{"formula": "elementary step CHNH* + * → CNH* + H* on Rh(111)", "xc": "optB88-vdW//rev-vdW-DF2", "remark": "the same calculation in rev-vdW-DF2 missed its lab check", "activation energy from the adsorbed reactant [eV]": 0.83}